Simulation summary

alpha-cristobalite SiO$_2$ (101) surface carrying 4.9 × 10¹⁴ single silanols/cm², band of the bend of OH bonded to Si (mixed with the Si-O stretch of OH bonded to Si; motion of the slab's own bonds; the higher in wavenumber of 2 such; 2 modes per cell) at the reacting site before the step O-SiMe3* + AlMe3 → O-AlMe2* + SiMe4 (earlier: SiMe3(NMe2) binds at O-H and loses NMe2 as HNMe2), 1.6 nm² surface cell; rev-vdW-DF2 (remark: such values missed their lab check in r2SCAN+rVV10); harmonic wavenumber (intensity-weighted mean) 965 cm-1